Calculated properties

At the DD-r2SCAN level, an O vacancy in hexagonal lanthanum oxide (P-3m1, trigonal) (energetically preferred configuration in each charge state) (remark: not checked against measurements) shows a V_rel (q = +2, EF = VBM) of 3.1 Å3, a charge-state +2 relaxation volume, Fermi level pinned to the conduction band edge of 4.0 Å3, a rate of change of the formation energy with equibiaxial tensile strain in (001), charge +2, Fermi level at the top of the valence band of 33 meV/% and a linear coefficient of E_f(ε) for uniaxial stress in the [100] direction, ε > 0 in tension, charge state +2, εF at the VBM of 6 meV/%.
At the PBE0-D3(BJ)//ωB97X-D3(BJ) level, the gas-phase ion-pair formation e⁻ + SiH2(NEt2) → SiH2⁻ + NEt2⁺ (rearranged) + e⁻ (remark: not checked against measurements) shows a thermochemical threshold at 0 K of 6.95 eV.
According to rev-vdW-DF2, CCCHCC on Al/Ni-terminated NiAl(110) (remark: this method missed its lab check) has a formation energy with CH₄(g) and H₂(g) as reference states of 8.42 eV.
According to HSE06 ΔSCF on r2SCAN+rVV10 geometries, a Si atom (in C3H9Si; bonded to 3 C, and to O of the surface) of reacted SiMe3Cl (split into C3H9Si (on O) and Cl (on Zr)) on hydroxyl-covered monoclinic ZrO₂(-111) with a bridging OH density of 4.5 × 10¹⁴ cm⁻² (adsorbed at an areal density of 0.75/nm²) (remark: not checked against measurements; other products may be lower) has a Si 2p3/2 core-electron binding energy shift (ΔCEBE) from the Si site with 3 C and one Cl as bonded neighbours in an isolated SiMe3Cl molecule of -0.90 eV.
At the r2SCAN+rVV10 level, layered hexagonal Ga₀.₇₅Sc₀.₂₅N alloyed with Al (25% of the cation sublattice), flat layers imposed (cell and ions relaxed to zero stress, single Ga₂₄Sc₁₂Al₁₂N₄₈ SQS cell) (remark: the same calculation in HSE06 missed its lab check) shows a computed electronic band gap (counting any defect levels) of 2.4 eV.
According to r2SCAN + a Boltzmann size-effect model, tetragonal Rh₂Si₂Y (I4/mmm, tetragonal) (J ∥ [1-10] on (111), single crystal, Fuchs-Sondheimer-type diffuse surfaces with p = 0) (remark: not checked against measurements; its bulk resistivity comes from a calculation that missed its lab check) has a line resistivity at 295 K (5 nm CD, aspect ratio 1) of 69.9 uOhm cm, a line resistivity at 295 K (10 nm CD, aspect ratio 1) of 47.6 uOhm cm and a line resistivity at 295 K (20 nm CD, aspect ratio 1) of 36.1 uOhm cm.
At the r2SCAN+rVV10//rev-vdW-DF2 level, SiH₂Br₂/HfSi(210) (Si termination, lattice parameters b < c < a) (remark: the same calculation in rev-vdW-DF2 missed its lab check on binding energies; some starts fell apart, so it may be short-lived) shows an adsorption Gibbs free energy ΔG_ads(T, p) at T = 200 °C and p = 10 Pa, harmonic approximation of -0.78 eV, an adsorption Gibbs free energy ΔG_ads(T, p) at T = 300 °C and p = 10 Pa, harmonic approximation of -0.52 eV and an adsorption Gibbs free energy ΔG_ads(T, p) at T = 400 °C and p = 10 Pa, harmonic approximation of -0.27 eV.
At the harmonic transition-state theory on RPBE//rev-vdW-DF2 level, the reaction Ni(iPr-amd)2* → Ni(CH3CH(CH3)NC(CH2)NCH(CH3)CH3)(iPr-amd)* + H* on Ni/Si-terminated NiSi(111) precovered with 2.6 H per nm² (1.54 nm² cell, iPr-amd: N,N'-diisopropylacetamidinate) (remark: the surface itself rearranges; the layer rearranges into a higher form than its reference, and a lower one may exist; may be too fast, as any rise to the separated fragments isn't counted; the reactant is unbound in this method, so this means little) shows a log10 of the forward rate coefficient in s⁻¹ at 200 °C of 2.8, a log10 of the forward rate coefficient in s⁻¹ at 300 °C of 4.5 and a log10 of the forward rate coefficient in s⁻¹ at 400 °C of 5.7.
According to DFT (r2SCAN), an unsupported nanowire of diameter 0.99 nm with its axis along [0001], made of hexagonal Ru (ruthenium) (P6₃/mmc, hexagonal) (24 atoms per unit cell) (remark: magnetic here, unlike the bulk, perhaps spuriously; functionals differ widely on its moments) has a DOS at EF of 1.01 states/(eV atom).
According to ωB97M-V//ωB97X-D3(BJ), gaseous aniline has a C 2p contribution to the orbital from which the electron is removed in vertical ionisation of 69 %, a N 2p contribution to the orbital from which the electron is removed in vertical ionisation of 28 % and an RMS radius of the orbital vacated by vertical ionization of 2.0 Å.
At the LAK on r2SCAN geometries level, an In atom (bonded to 6 O at 2.12 to 2.30 Å) in amorphous In-Zn oxide (In:Zn = 1:1) (defect-free, quenched sample 4) (remark: such values missed their lab check, which had only other elements; a learned potential made the glass) shows a QCC C_Q for In-115 of -139 MHz.
At the DFT (r2SCAN) level, Ca hopping between interstitial positions in monoclinic hafnium oxide (P2₁/c, monoclinic) (path: the lowest for long-range travel within one plane, charge +2) (remark: not checked against measurements) shows a migration energy barrier of 2.34 eV.
According to transition-state theory on r2SCAN+rVV10, tricarbonyl(trimethylenemethane)ruthenium adsorbed on a full inhibitor layer of butanethiol (bound by BuSH + OH* → C4H9S* + H2O; 5.2 per nm²), less one molecule per cell, on amorphous InGaZnO4 with 6.9 OH per nm² (1.16 nm² cell, gas at 10 Pa) (remark: not checked against measurements; one patch of a glass that a learned potential made; the slab has a lower form; with estimated vibrations) has a log10 θeq of the intact molecule at 250 °C, neglecting reactions of -9.7.
At the transition-state theory on rev-vdW-DF2//r2SCAN+rVV10 level, MoCl5 adsorbed on a full inhibitor layer of ethanol (bound by EtOH + OH* → C2H5O* + H2O; 5.4 per nm²), less one molecule per cell, on amorphous Al2O3 with 7.2 OH per nm² (1.11 nm² cell, gas at 10 Pa) (remark: not checked against measurements; one patch of a glass that a learned potential made; the slab has a lower form; with estimated vibrations) shows a log10 θeq of the intact molecule at 400 °C, neglecting reactions of -10.0.
At the PBEsol ΔSCF on r2SCAN+rVV10 geometries level, a C atom (in CH3; bonded to 3 H, and to Si of the surface) of reacted CH4 (split into CH3 (on Si) and H (on N)) on clean (0001) surface of β-Si₃N₄ (adsorbed at an areal density of 0.67/nm²) (remark: not checked against measurements; the surface is metastable, as it has a lower form; other products may be lower) shows a C 1s BE shift from C with 4 bonded H neighbors in CH₄ vapor of -1.67 eV.
According to ωB97M-V//PBE0-D3(BJ), the gas-phase reaction CH3CH(CH3)NCHCHNH → CH3CHCH2 + NHCHCHNH (remark: not checked against measurements) has an enthalpy of reaction at 298 K of 92.8 kJ mol⁻¹.